Calculated properties

| crystal | case | functional | remark | result |
|---|---|---|---|---|
| Si(100)-(2×1) with H-Si-Si-H surface dimers | reaction Si-H* + Mn(EtCp)2 → Si-Mn(EtCp)* + EtCpH (ligand exchange on a hydrogen-ended surface), surface cell area 1.18 nm² | rev-vdW-DF2//r2SCAN+rVV10 | not checked against measurements; a higher saddle may lie on the way; a spin crossing wasn't calculated; its electronic state is in doubt; the path was followed in a higher electronic state; the saddle covers only a later part of the step; the saddle covers only part of the step | E_a,rev (from adsorbed products) 0.49 eV |
| an O vacancy near the interface of SiO2 on the polar faces of 4H-SiC | 3.5 Å into the amorphous SiO2 from interface 1, the Si face, (0001), of 4H-SiC against SiO2, total charge +1, reaction: Si-H-Si → Si-Si + H on a nearby anion | HISS | one path at one site in one model; the products have a lower arrangement; not checked against measurements | E_TS − E_FS 1.74 eV; reaction energy (negative = exothermic) 1.08 eV |
| otherwise H-passivated Ge(110) surface | reaction Si2H5* + H* → SiH2* + SiH4(g) (elimination from an adsorbed fragment; the group's SiH3 leaves with the other site's H) at two bonded surface atoms (Ge-Si2H5 and Ge-H), surface cell area 1.36 nm² | HSE06-D3(BJ)//r2SCAN+rVV10 | not checked against measurements; other bonds change too | E_a,rev (from adsorbed products) 0.70 eV |
| bare monoclinic HfO2(-111) | reaction HfCp(NMe2)3 → Hf(C5H5)(NMe2)2* + NMe2* (dissociative adsorption), 1.31 nm² cell | ωB97M-V//r2SCAN+rVV10 | r2SCAN+rVV10 missed its lab check on barriers; a higher saddle may lie on the way; the saddle covers only a later part of the step; the saddle covers only part of the step; the saddle may be that of another motion | energy barrier of the reverse step 1.02 eV |
| a Si dangling bond (backed by two Si and one O) near the interface of HfO2 on Si(001) | 0.4 Å into the Si from interface 1, the upper (001) face of Si against HfO2, total charge +1, reaction: Si-H → bare Si + H in a nearby bond | HISS | one path at one site in one model; the same calculation in HSE06 missed its lab check | E_TS − E_FS 1.04 eV |
| β-Si3N4(10-10) surface with 4.5 NH2 groups and 4.5 NH groups per nm² | etch step (*N)3Si(NH2) + HCl(g) → (*N)3SiCl + NH3(g) (HCl replacing NH2), 1.32 nm² supercell | RPBE//r2SCAN+rVV10 | r2SCAN+rVV10 missed its lab check on barriers; a higher saddle may lie on the way; a lower path may exist; the saddle covers only a later part of the step; the saddle covers only part of the step | E_a,rev (from adsorbed products) 0.79 eV |
| SiO2(101) surface in the α-cristobalite phase with a silanol number of 4.9 OH/nm² (single silanols) | etch step (*NH)SiF(CH3)2 + HCl(g) → *NH2 + SiClF(CH3)2(g) (HCl breaking the last Si-N back bond), 1.63 nm² supercell | rev-vdW-DF2//r2SCAN+rVV10 | r2SCAN+rVV10 missed its lab check on barriers; a higher saddle may lie on the way; the saddle covers only a later part of the step; the saddle covers only part of the step | E_a,rev (from adsorbed products) 0.66 eV |
| SiO2 on Si0.75Ge0.25(110) strained to Si | Si dangling bond (backed by three Si, a centre of the Pb family) near the interface, 0.7 Å into the Si0.75Ge0.25 from interface 2, total charge 0, reaction: Si-H → H in one of that atom's back bonds | HISS | one path at one site in one model; the end is hardly a minimum; the same calculation in HSE06 missed its lab check | E_TS − E_FS 0.03 eV; reaction energy (negative = exothermic) 2.14 eV |